Computed values

| compound | case | functional | remark | frozen-atom removal energy (to take neutral Br far away with every atom frozen) [eV] |
|---|---|---|---|---|
| Si(100)-(2×1):H surface (one H per dimer atom) after substitution of Br for H at 5.1 sites/nm² | recoil ejection of Br from the surface, kick along the outward normal to the Br atom, which has 1 Br-Si bond to the surface and is outermost, 1.18 nm² cell at 0 K | HSE06 on r2SCAN geometries | the same calculation in r2SCAN missed its lab check on differences between elements' cohesive energies | 3.52 |